First-principles data

With r²SCAN+SOC, we obtain for the (110) surface of Ag2Cu3Al8 (space group Cmmm) (13.7 Å film) a DOS near E<sub>F</sub> (about ±0.2 eV) of 0.308 states/eV per atom.